## Si2N2O in Cmc21, interstitial H, in the lowest form on its migration path
r2SCAN results
remark: a rival form or path lies close; not checked against measurements
defect relaxation volume in charge state -1 at EF = E_VBM: 6.2 Å³
charge-state -1 relaxation volume, Fermi level pinned to the conduction band edge: -4.5 Å³

## clean Cu(111) surface, reaction [CH3S]* + HfCl4 → Cl* + [CH3S]HfCl3 at a full inhibitor layer of methanethiol (bound by MeSH → CH3S* + ½ H2; 6.1 per nm²), 1.48 nm² supercell, gas pressure 10 Pa
transition-state theory on r²SCAN+rVV10 results
remark: not checked against measurements; from a constrained structure, not a true saddle; with estimated vibrations
Arrhenius activation energy of the surface reaction starting from the adsorbed state at 250 °C: 0.62 eV
log10 of the attempt frequency for reaction from the adsorbed state in s⁻¹ at 250 °C: 13.1
log10 k_fwd (k_fwd in s⁻¹, adsorbed reactant) at 250 °C: 7.2
log10 of the reactive sticking probability at 250 °C: -6.3

## bare TiN(100) surface, reaction [C5HF6O2]* + Ru(EtCp)2 → EtCp* + [C5HF6O2]Ru(EtCp)* (Ru(EtCp)2 = bis(ethylcyclopentadienyl)ruthenium) at a full inhibitor layer of hexafluoroacetylacetone (enol) (bound by Hhfac → C5HO2F6* + ½ H2; 2.8 per nm²), 1.78 nm² supercell, gas pressure 10 Pa
transition-state theory on optB88-vdW//r²SCAN+rVV10 results
remark: not checked against measurements; from a constrained structure, not a true saddle; its electronic state is in doubt; with estimated vibrations
log10 k_fwd (k_fwd in s⁻¹, adsorbed reactant) at 250 °C: -69.0

## a-In–Ga–Zn–O with cation ratio In:Ga:Zn = 2:1:2, O atom (bonded to 1 Ga and 3 Zn; 2.79 Å from the defect) at interstitial H (charge -1; as H on metal; nearest metals Ga at 1.6 Å, Ga at 2.1 Å, Zn at 2.9 Å, Ga at 3.2 Å and Ga at 3.2 Å)
LAK on r²SCAN geometries results
remark: such values missed their lab check; a learned potential made the glass; usually not the lowest form at this charge
C_Q(¹⁷O): 2.10 MHz

## 4H-SiC in P63mc, Ir on Si's site, on the 2b site with 4 C neighbours at a mean 1.89 Å
DD-RSH-CAM results
highest stable charge state: 1 e
lowest stable charge state: -2 e

## the gas-phase dissociative ionization e⁻ + ZnMe(CF3) → Zn(CF3)⁺ + CH3 + 2 e⁻
r²SCAN-D4//ωB97X-D3(BJ) results
remark: not checked against measurements
thermochemical threshold Eth(0 K): 11.18 eV

## an isolated pair of neutral B and F atoms, lowest electronic state found, relative to the separate atoms
scalar-relativistic MP2 results
remark: not checked against measurements
interaction energy at a separation of 0.25 Å: 702.7 eV
interaction energy at a separation of 0.3 Å: 480.4 eV
interaction energy at a separation of 0.35 Å: 348.6 eV
interaction energy at a separation of 0.4 Å: 261.1 eV
interaction energy at a separation of 0.45 Å: 193.0 eV
interaction energy at a separation of 0.5 Å: 139.5 eV

## L12 Al3Sc
r²SCAN + Boltzmann transport results
remark: this method missed its lab check
electron-phonon resistivity ρe-ph at T = 295 K: 6.12 micro-ohm cm
electron-phonon resistivity ρe-ph at T = 373 K: 8.16 micro-ohm cm
electron-phonon resistivity ρe-ph at T = 673 K: 15.8 micro-ohm cm

## Sn_2 cluster adsorbed on Ta(110), most stable structure located, not reacted with the substrate
PBEsol results
remark: the same calculation in r2SCAN+rVV10 missed its lab check; the program warned about an electronic state
energy released per atom on forming the adsorbed cluster from free gas-phase atoms (positive if exothermic): 4.54 eV

## bare a-Al2O3, reaction HfCl4 → HfCl3* + Cl* (dissociative adsorption), simulation cell of area 1.11 nm²
HSE06-D3(BJ)//r²SCAN+rVV10 results
remark: one patch of a glass that a learned potential made
calculated band gap of the thin slab before the reaction step (surface states included): 5.36 eV
highest occupied level of the slab relative to the vacuum level before the reaction: -8.05 eV
lowest unoccupied eigenvalue of the slab prior to the step (E_vac = 0): -2.69 eV
calculated band gap of the thin slab at the transition state (surface states included): 5.55 eV
calculated E_gap (thin slab, incl. surface states, products adsorbed): 5.55 eV

## hydroxylated α-cristobalite SiO2(101) with 4.9 single silanols per nm², reaction O-Hf(NEtMe)3* → O-Hf(NEtMe)(NMeCHMe)* + HNEtMe (hydrogen transfer between ligands; following O-H* + Hf(NEtMe)4 → O-Hf(NEtMe)3* + HNEtMe; the grafted Hf is bonded to one O and one OH of the surface), surface supercell of 1.63 nm²
rev-vdW-DF2//r²SCAN+rVV10 results
remark: not checked against measurements; other bonds change too
energy barrier of the reverse surface reaction, from adsorbed products: 0.77 eV
overall activation energy, largest rise from any state to a later one, with desorption included: 1.76 eV

## gaseous InH2
PBE0-D3(BJ) results
In-L bond length (L bound through H): 1.758 Å
IAO net atomic charge on the central indium atom: 0.35 e
net Bader charge on the In center: 0.72 e

## amorphous ternary oxide containing indium and zinc in a mole ratio of 1 to 1, Zn atom (neighbours O at 1.95, 1.97, 1.97 and 2.21 Å; H at 1.83 Å; nearest metal Zn at 2.83 Å; 1.83 Å from the defect) at interstitial H (charge 0; as H on metal; nearest metals Zn at 1.8 Å, Zn at 1.8 Å, In at 2.9 Å, In at 3.0 Å and Zn at 3.2 Å)
HSE06 on r²SCAN geometries results
remark: a learned potential made the glass; the structure isn't a minimum in HSE06; this form is never the stable one in HSE06
atomic s spin population ρs in the PAW sphere: -0.010 electrons
on-site p spin magnetisation within the PAW radius: 0.006 electrons
atomic d spin population ρd within the PAW radius: 0.046 electrons

## gas-phase dissociation GaMe(dmae)⁻ → Ga(dmae) + CH3⁻, dmae: 2-dimethylaminoethoxo
ωB97M-V//ωB97X-D3(BJ) results
remark: not checked against measurements
reaction energy for dissociation at 0 K: 1.90 eV

## the gas-phase reaction HfCp2Cl2 + SiH3OH → Hf(OSiH3)Cp2Cl + HCl, second reactant: a molecular model of a lone silanol, in its smallest model; surface modeled: silica
ωB97X-D3(BJ) results
ΔS_rxn at 298 K and 1 bar: -18.4 J/(mol K)
zero-point vibrational energy contribution to the heat of reaction: -9.5 kJ/mol

## reaction Mo((CH3)3CN)2(N(CH3)2)2* → Mo(CH3C(CH2)(CH3)N)((CH3)3CN)(N(CH3)2)2* + H* on Mo(110)
RPBE//rev-vdW-DF2 results
energy barrier for the surface reaction from the adsorbed initial state: 0.95 eV
ETS relative to the gas-phase reactant: 0.51 eV